Relaxed structures from a DFT study of Ti on Au's site at the 1/2⟨110⟩ 60° dislocation in Au (Fm-3m)

They can include metastable forms and reference structures, such as a clean host or a free molecule. Learned potentials proposed many of the starting structures, and made any amorphous part.

The defect in the dipole's cell (Au629Ti), relaxed in PBEsol with the first 426 atoms held:
630
Lattice="43.9403 0 -0.7218 1.2405 28.2963 0.7132 0 0 8.6613" pbc="T T T"
Au 20.598 1.246 -0.286
Au 27.482 3.318 -0.309
Au 32.586 3.256 -0.284
Au 22.343 3.484 -0.265
Au 42.462 10.467 -0.264
Au 44.093 12.923 -0.321
Au 37.706 3.279 -0.156
Au 29.203 5.614 -0.243
Au 34.266 5.583 -0.192
Au 24.117 5.735 -0.234
Au 30.933 7.942 -0.177
Au 25.957 8.037 -0.189
Au 40.888 8.031 -0.162
Au 41.219 1.049 -0.068
Au 39.33 5.637 -0.109
Au 35.922 7.942 -0.146
Au 42.842 3.41 -0.025
Au 19.93 20.302 0.224
Au 3.418 10.666 0.269
Au 1.867 8.208 0.388
Au 1.799 15.387 0.369
Au 20.11 27.293 0.397
Au 0.494 5.775 0.713
Au 44.384 24.811 0.692
Au 2.457 1.239 0.805
Au 4.097 3.591 0.917
Au 23.183 1.144 1.118
Au 7.662 1.351 1.085
Au 30.035 3.273 1.136
Au 18.012 1.334 1.193
Au 12.848 1.4 1.218
Au 35.143 3.259 1.212
Au 24.919 3.391 1.15
Au 19.751 3.582 1.217
Au 31.735 5.588 1.218
Au 26.666 5.664 1.198
Au 21.545 5.822 1.233
Au 5.761 5.899 1.224
Au 43.357 8.107 1.224
Au 40.011 10.398 1.245
Au 41.647 12.837 1.196
Au 43.294 15.285 1.17
Au 38.634 0.983 1.28
Au 9.334 3.659 1.262
Au 14.542 3.7 1.284
Au 36.798 5.597 1.295
Au 16.305 5.97 1.303
Au 33.429 7.931 1.283
Au 28.44 7.978 1.257
Au 38.409 7.977 1.301
Au 23.492 8.119 1.263
Au 18.646 8.322 1.307
Au 25.274 10.454 1.323
Au 43.805 1.14 1.448
Au 40.27 3.332 1.357
Au 41.872 5.698 1.374
Au 11.007 5.981 1.366
Au 9.122 8.33 1.445
Au 13.89 8.419 1.369
Au 20.42 10.669 1.357
Au 15.572 10.831 1.417
Au 22.11 13.006 1.426
Au 10.721 10.801 1.496
Au 12.356 13.234 1.533
Au 17.24 13.196 1.471
Au 18.917 15.545 1.533
Au 4.005 22.616 1.545
Au 2.067 27.171 1.468
Au 5.866 10.718 1.619
Au 7.485 13.149 1.627
Au 9.132 15.587 1.625
Au 14.023 15.634 1.564
Au 20.619 17.889 1.6
Au 10.79 18.008 1.618
Au 15.715 18.008 1.606
Au 7.477 20.34 1.625
Au 12.456 20.394 1.639
Au 9.081 22.722 1.625
Au 5.604 24.982 1.56
Au 7.237 27.334 1.633
Au 4.296 8.295 1.67
Au 4.246 15.476 1.737
Au 5.88 17.917 1.686
Au 2.531 20.204 1.712
Au 17.445 20.357 1.665
Au 14.144 22.739 1.703
Au 19.211 22.674 1.725
Au 10.732 25.063 1.705
Au 0.971 10.565 1.813
Au 2.598 13.026 1.765
Au 0.98 17.745 1.847
Au 20.953 24.951 1.775
Au 15.841 25.058 1.786
Au 22.688 27.201 1.808
Au 12.407 27.382 1.825
Au 17.54 27.356 1.858
Au 43.414 27.073 2.108
Au 1.488 3.501 2.22
Au 3.093 5.848 2.314
Au 5.052 1.319 2.366
Au 20.598 1.246 2.601
Au 10.262 1.38 2.627
Au 27.482 3.318 2.578
Au 32.586 3.256 2.603
Au 22.343 3.484 2.622
Au 6.723 3.623 2.591
Au 29.203 5.614 2.644
Au 42.462 10.467 2.623
Au 44.093 12.923 2.566
Au 44.024 20.101 2.555
Au 15.429 1.388 2.66
Au 37.706 3.279 2.731
Au 11.938 3.695 2.737
Au 17.148 3.66 2.698
Au 34.266 5.583 2.695
Au 24.117 5.735 2.653
Au 18.942 5.908 2.709
Au 30.933 7.942 2.711
Au 35.922 7.942 2.741
Au 25.957 8.037 2.698
Au 40.888 8.031 2.725
Au 21.054 8.219 2.725
Au 41.219 1.049 2.819
Au 39.33 5.637 2.779
Au 8.383 5.939 2.796
Au 13.651 5.997 2.784
Au 11.514 8.386 2.846
Au 16.263 8.397 2.781
Au 22.843 10.556 2.78
Au 17.998 10.77 2.828
Au 42.842 3.41 2.863
Au 13.146 10.839 2.897
Au 19.678 13.114 2.891
Au 14.798 13.238 2.943
Au 1.439 22.538 2.922
Au 3.031 24.902 2.941
Au 6.713 8.3 2.967
Au 8.297 10.752 2.992
Au 9.92 13.196 3.019
Au 11.576 15.624 3.033
Au 16.472 15.608 2.99
Au 18.173 17.963 3.049
Au 6.548 22.679 3.028
Au 4.653 27.264 2.984
Au 5.044 13.1 3.134
Au 6.69 15.538 3.118
Au 8.333 17.971 3.086
Au 13.252 18.023 3.052
Au 4.998 20.283 3.091
Au 19.93 20.302 3.111
Au 9.963 20.378 3.069
Au 14.952 20.387 3.098
Au 11.613 22.74 3.112
Au 8.168 25.039 3.072
Au 3.418 10.666 3.156
Au 3.428 17.845 3.199
Au 16.676 22.719 3.165
Au 18.393 25.019 3.232
Au 13.289 25.069 3.204
Au 9.827 27.364 3.191
Au 1.867 8.208 3.275
Au 1.799 15.387 3.256
Au 20.11 27.293 3.284
Au 14.975 27.384 3.3
Au 0.494 5.775 3.6
Au 44.384 24.811 3.579
Au 2.457 1.239 3.692
Au 4.097 3.591 3.804
Au 23.183 1.144 4.005
Au 7.662 1.351 3.972
Au 30.035 3.273 4.023
Au 24.919 3.391 4.037
Au 18.012 1.334 4.08
Au 12.848 1.4 4.105
Au 35.143 3.259 4.099
Au 19.751 3.582 4.104
Au 9.334 3.659 4.149
Au 31.735 5.588 4.105
Au 26.666 5.664 4.085
Au 21.545 5.822 4.12
Au 5.761 5.899 4.111
Au 28.44 7.978 4.144
Au 43.357 8.107 4.111
Au 40.011 10.398 4.132
Au 41.647 12.837 4.083
Au 43.294 15.285 4.057
Au 38.634 0.983 4.167
Au 40.27 3.332 4.244
Au 14.542 3.7 4.171
Au 36.798 5.597 4.182
Au 16.305 5.97 4.191
Au 33.429 7.931 4.17
Au 38.409 7.977 4.188
Au 23.492 8.119 4.15
Au 18.646 8.322 4.194
Au 25.274 10.454 4.21
Au 20.42 10.669 4.245
Au 43.805 1.14 4.335
Au 41.872 5.698 4.261
Au 11.007 5.981 4.253
Au 9.122 8.33 4.332
Au 13.89 8.419 4.257
Au 15.572 10.831 4.304
Au 22.11 13.006 4.313
Au 10.721 10.801 4.383
Au 12.356 13.234 4.42
Au 17.24 13.196 4.358
Au 18.917 15.545 4.42
Au 4.005 22.616 4.433
Au 5.604 24.982 4.447
Au 2.067 27.171 4.355
Au 5.866 10.718 4.506
Au 7.485 13.149 4.514
Au 9.132 15.587 4.512
Au 14.023 15.634 4.451
Au 20.619 17.889 4.487
Au 10.79 18.008 4.505
Au 15.715 18.008 4.493
Au 7.477 20.34 4.512
Au 12.456 20.394 4.526
Au 9.081 22.722 4.512
Au 7.237 27.334 4.52
Au 4.296 8.295 4.557
Au 4.246 15.476 4.624
Au 5.88 17.917 4.573
Au 2.531 20.204 4.599
Au 17.445 20.357 4.552
Au 14.144 22.739 4.59
Au 19.211 22.674 4.612
Au 10.732 25.063 4.592
Au 0.971 10.565 4.7
Au 2.598 13.026 4.652
Au 0.98 17.745 4.734
Au 20.953 24.951 4.662
Au 15.841 25.058 4.673
Au 22.688 27.201 4.695
Au 12.407 27.382 4.712
Au 17.54 27.356 4.746
Au 43.414 27.073 4.996
Au 1.488 3.501 5.107
Au 3.093 5.848 5.201
Au 5.052 1.319 5.253
Au 44.024 20.101 5.442
Au 20.598 1.246 5.488
Au 10.262 1.38 5.514
Au 15.429 1.388 5.547
Au 27.482 3.318 5.465
Au 32.586 3.256 5.49
Au 22.343 3.484 5.51
Au 6.723 3.623 5.478
Au 29.203 5.614 5.531
Au 24.117 5.735 5.54
Au 42.462 10.467 5.51
Au 44.093 12.923 5.453
Au 37.706 3.279 5.618
Au 11.938 3.695 5.624
Au 17.148 3.66 5.586
Au 34.266 5.583 5.582
Au 18.942 5.908 5.596
Au 30.933 7.942 5.598
Au 35.922 7.942 5.628
Au 25.957 8.037 5.586
Au 40.888 8.031 5.612
Au 21.054 8.219 5.612
Au 41.219 1.049 5.706
Au 39.33 5.637 5.666
Au 8.383 5.94 5.683
Au 13.651 5.997 5.671
Au 11.514 8.386 5.733
Au 16.263 8.397 5.668
Au 22.843 10.556 5.667
Au 17.998 10.77 5.715
Au 42.842 3.41 5.75
Au 13.145 10.839 5.784
Au 19.678 13.114 5.778
Au 14.798 13.238 5.83
Au 1.439 22.538 5.809
Au 3.031 24.902 5.828
Au 6.713 8.3 5.855
Au 8.297 10.752 5.879
Au 9.92 13.196 5.906
Au 11.576 15.624 5.92
Au 16.472 15.608 5.877
Au 13.252 18.023 5.939
Au 18.173 17.963 5.936
Au 6.548 22.679 5.916
Au 4.653 27.264 5.871
Au 3.418 10.666 6.043
Au 5.044 13.1 6.021
Au 6.69 15.538 6.005
Au 8.333 17.971 5.973
Au 4.998 20.283 5.978
Au 19.93 20.302 5.998
Au 9.963 20.378 5.956
Au 14.952 20.387 5.985
Au 11.613 22.74 5.999
Au 8.168 25.039 5.959
Au 1.799 15.387 6.143
Au 3.428 17.845 6.086
Au 16.676 22.719 6.052
Au 18.393 25.019 6.119
Au 13.289 25.069 6.091
Au 9.827 27.364 6.078
Au 1.867 8.208 6.162
Au 20.11 27.293 6.171
Au 14.975 27.384 6.187
Au 0.494 5.775 6.487
Au 44.384 24.811 6.466
Au 2.457 1.239 6.579
Au 4.097 3.591 6.692
Au 23.183 1.144 6.893
Au 7.662 1.351 6.859
Au 30.035 3.273 6.91
Au 24.919 3.391 6.925
Au 43.294 15.285 6.944
Au 18.012 1.334 6.968
Au 12.848 1.4 6.992
Au 35.143 3.259 6.987
Au 19.751 3.582 6.991
Au 9.334 3.659 7.037
Au 31.735 5.588 6.992
Au 26.666 5.664 6.973
Au 21.545 5.822 7.007
Au 5.761 5.899 6.998
Au 28.44 7.978 7.031
Au 23.492 8.119 7.038
Au 43.357 8.107 6.999
Au 40.011 10.398 7.019
Au 41.647 12.837 6.971
Au 38.634 0.983 7.053
Au 40.27 3.332 7.131
Au 14.542 3.7 7.058
Au 36.798 5.597 7.069
Au 41.872 5.698 7.149
Au 11.007 5.981 7.14
Au 16.305 5.97 7.078
Au 33.429 7.931 7.057
Au 38.409 7.977 7.075
Au 18.646 8.322 7.081
Au 13.89 8.419 7.144
Au 25.274 10.454 7.098
Au 20.42 10.669 7.131
Au 43.805 1.14 7.223
Au 9.122 8.33 7.219
Au 15.572 10.831 7.191
Au 22.11 13.006 7.2
Au 17.24 13.196 7.245
Au 2.067 27.171 7.242
Au 10.721 10.801 7.27
Au 12.356 13.234 7.307
Au 18.917 15.545 7.307
Au 14.023 15.634 7.338
Au 4.005 22.616 7.32
Au 5.604 24.982 7.334
Au 4.296 8.295 7.444
Au 5.866 10.718 7.393
Au 7.485 13.149 7.402
Au 9.132 15.587 7.399
Au 20.619 17.889 7.374
Au 10.79 18.008 7.392
Au 15.715 18.008 7.38
Au 7.477 20.34 7.399
Au 12.456 20.394 7.413
Au 17.445 20.357 7.439
Au 9.081 22.722 7.399
Au 7.237 27.334 7.407
Au 2.598 13.026 7.539
Au 4.246 15.476 7.511
Au 5.88 17.917 7.461
Au 2.531 20.204 7.486
Au 14.144 22.739 7.477
Au 19.211 22.674 7.499
Au 20.953 24.951 7.549
Au 10.732 25.063 7.479
Au 0.971 10.565 7.586
Au 0.98 17.745 7.621
Au 15.841 25.058 7.56
Au 22.688 27.201 7.582
Au 12.407 27.382 7.599
Au 17.54 27.356 7.633
Au 43.414 27.073 7.883
Au 1.488 3.502 7.994
Au 5.052 1.319 8.14
Au 3.093 5.848 8.088
Au 44.024 20.101 8.33
Au 10.262 1.38 8.401
Au 15.429 1.388 8.434
Au 6.723 3.623 8.365
Au 11.938 3.695 8.511
Au 17.148 3.66 8.472
Au 18.942 5.908 8.483
Au 21.054 8.219 8.499
Au 8.383 5.939 8.569
Au 13.651 5.997 8.558
Au 11.514 8.386 8.62
Au 16.263 8.397 8.555
Au 22.843 10.556 8.554
Au 17.998 10.77 8.602
Au 6.713 8.3 8.741
Au 13.146 10.839 8.671
Au 19.678 13.114 8.665
Au 14.798 13.238 8.717
Au 1.439 22.538 8.695
Au 3.031 24.902 8.715
Au 8.297 10.752 8.766
Au 9.92 13.196 8.793
Au 11.576 15.624 8.807
Au 16.472 15.608 8.764
Au 13.252 18.023 8.826
Au 18.173 17.963 8.823
Au 9.963 20.378 8.843
Au 6.548 22.679 8.802
Au 8.168 25.039 8.846
Au 4.653 27.264 8.757
Au 5.044 13.1 8.908
Au 6.69 15.538 8.892
Au 8.333 17.971 8.86
Au 4.998 20.283 8.865
Au 14.952 20.387 8.872
Au 11.613 22.74 8.886
Au 16.676 22.719 8.939
Au 3.428 17.845 8.973
Au 18.393 25.019 9.006
Au 13.289 25.069 8.977
Au 9.827 27.364 8.965
Au 14.975 27.384 9.074
Au 30.898 0.943 -0.378
Au 25.764 1.048 -0.359
Au 36.044 0.956 -0.277
Au 37.558 10.347 -0.157
Au 39.202 12.779 -0.185
Au 40.847 15.215 -0.2
Au 42.471 17.647 -0.218
Au 32.637 10.307 -0.127
Au 27.72 10.377 -0.126
Au 29.423 12.734 -0.066
Au 34.315 12.703 -0.104
Au 35.972 15.122 -0.086
Au 37.6 17.567 -0.057
Au 24.542 12.895 -0.036
Au 31.098 15.111 -0.018
Au 26.219 15.233 0.034
Au 32.747 17.528 0.019
Au 39.172 20.021 -0.028
Au 21.354 15.452 0.074
Au 27.901 17.575 0.097
Au 23.052 17.791 0.143
Au 29.673 19.942 0.115
Au 34.346 19.942 0.059
Au 32.207 22.267 0.111
Au 37.49 22.379 0.13
Au 24.849 20.128 0.2
Au 26.925 22.432 0.213
Au 33.921 24.618 0.193
Au 28.721 24.676 0.223
Au 21.758 22.606 0.271
Au 39.147 24.697 0.321
Au 23.528 24.861 0.303
Au 30.447 26.935 0.264
Au 35.607 26.939 0.292
Au 25.274 27.098 0.324
Au 40.817 27 0.544
Au 42.772 22.469 0.58
Au 33.465 0.939 1.093
Au 28.334 0.98 1.062
Au 30.175 10.326 1.317
Au 35.1 10.312 1.306
Au 36.759 12.732 1.306
Au 38.407 15.168 1.306
Au 40.027 17.6 1.318
Au 41.597 20.023 1.27
Au 31.869 12.701 1.362
Au 26.978 12.797 1.392
Au 33.536 15.093 1.398
Au 35.17 17.525 1.433
Au 28.655 15.143 1.455
Au 23.786 15.342 1.499
Au 30.317 17.496 1.52
Au 32.013 19.892 1.524
Au 36.767 19.988 1.493
Au 25.477 17.679 1.566
Au 27.258 20.022 1.618
Au 34.868 22.338 1.564
Au 29.544 22.359 1.621
Au 31.325 24.616 1.64
Au 22.395 20.223 1.656
Au 40.109 22.419 1.683
Au 24.322 22.522 1.693
Au 36.531 24.659 1.659
Au 26.117 24.762 1.707
Au 33.02 26.921 1.703
Au 27.859 27.006 1.731
Au 38.203 26.967 1.828
Au 41.772 24.727 1.987
Au 30.898 0.94 2.509
Au 25.763 1.05 2.528
Au 36.043 0.955 2.61
Au 37.557 10.346 2.73
Au 39.202 12.778 2.701
Au 40.848 15.214 2.687
Au 42.474 17.647 2.668
Au 32.637 10.306 2.759
Au 27.719 10.375 2.761
Au 29.421 12.728 2.823
Au 34.317 12.69 2.785
Au 35.969 15.125 2.799
Au 37.592 17.57 2.827
Au 24.541 12.894 2.851
Au 31.099 15.09 2.873
Au 26.218 15.231 2.922
Au 32.75 17.488 2.922
Au 39.19 20.021 2.857
Au 21.355 15.453 2.961
Au 27.893 17.575 2.986
Au 23.055 17.791 3.032
Au 29.649 19.936 3.025
Au 34.37 19.937 2.975
Au 32.21 22.315 3.025
Au 37.49 22.377 3.015
Au 24.828 20.126 3.085
Au 26.914 22.431 3.101
Au 33.92 24.62 3.074
Au 28.721 24.677 3.109
Au 21.754 22.605 3.159
Au 39.146 24.696 3.207
Au 23.527 24.861 3.19
Au 30.437 26.949 3.151
Au 35.603 26.937 3.18
Au 25.273 27.099 3.212
Au 40.816 26.998 3.431
Au 42.775 22.469 3.467
Au 33.464 0.939 3.981
Au 28.334 0.978 3.956
Au 30.175 10.325 4.205
Au 35.1 10.31 4.198
Au 36.759 12.733 4.192
Au 38.407 15.169 4.191
Au 40.025 17.601 4.201
Au 41.599 20.023 4.165
Au 31.869 12.695 4.252
Au 26.978 12.797 4.28
Au 28.655 15.144 4.343
Au 33.536 15.094 4.286
Au 35.17 17.523 4.326
Au 23.788 15.342 4.387
Au 30.32 17.496 4.393
Au 36.768 19.986 4.371
Au 34.87 22.339 4.447
Au 25.478 17.68 4.458
Au 32.004 19.902 4.476
Au 27.254 20.022 4.496
Au 29.538 22.365 4.498
Au 31.327 24.617 4.524
Au 36.533 24.659 4.546
Au 22.396 20.224 4.552
Au 40.109 22.418 4.568
Au 24.324 22.522 4.578
Au 26.119 24.761 4.595
Au 33.019 26.919 4.593
Au 27.859 27.005 4.617
Au 38.204 26.966 4.715
Au 41.771 24.726 4.874
Au 30.898 0.942 5.396
Au 25.764 1.047 5.415
Au 36.045 0.956 5.497
Au 32.637 10.305 5.648
Au 37.557 10.348 5.617
Au 27.72 10.376 5.649
Au 39.202 12.779 5.589
Au 40.847 15.215 5.574
Au 42.471 17.647 5.555
Au 29.421 12.733 5.711
Au 34.315 12.702 5.67
Au 24.542 12.895 5.738
Au 35.972 15.122 5.685
Au 37.599 17.568 5.711
Au 39.172 20.021 5.745
Au 31.097 15.104 5.764
Au 26.22 15.233 5.81
Au 21.355 15.452 5.848
Au 32.745 17.523 5.828
Au 27.904 17.578 5.876
Au 23.052 17.791 5.919
Au 34.35 19.95 5.889
Au 29.668 19.954 5.93
Au 32.203 22.271 5.936
Au 37.489 22.378 5.901
Au 24.85 20.128 5.971
Au 26.926 22.432 5.991
Au 21.759 22.607 6.046
Au 33.922 24.618 5.955
Au 28.721 24.677 6.001
Au 30.446 26.934 6.038
Au 39.146 24.695 6.094
Au 23.529 24.861 6.077
Au 35.606 26.939 6.067
Au 25.274 27.098 6.098
Au 40.817 26.998 6.318
Au 42.774 22.468 6.355
Au 28.336 0.974 6.84
Au 33.465 0.94 6.869
Au 41.591 20.022 7.048
Au 30.176 10.328 7.091
Au 35.099 10.316 7.082
Au 31.869 12.7 7.138
Au 36.76 12.732 7.08
Au 38.406 15.169 7.079
Au 40.026 17.6 7.09
Au 26.977 12.797 7.167
Au 33.535 15.101 7.172
Au 28.658 15.154 7.23
Au 35.188 17.512 7.206
Au 23.787 15.342 7.274
Au 30.343 17.554 7.287
Au 25.477 17.679 7.342
Ti 32.012 19.894 7.325
Au 36.762 19.989 7.265
Au 34.871 22.354 7.34
Au 27.263 20.022 7.39
Au 22.405 20.225 7.434
Au 29.582 22.371 7.393
Au 31.348 24.618 7.414
Au 36.532 24.66 7.434
Au 40.109 22.418 7.457
Au 24.327 22.522 7.466
Au 26.12 24.761 7.482
Au 33.026 26.923 7.48
Au 27.862 27.005 7.505
Au 38.205 26.966 7.602
Au 41.771 24.727 7.76
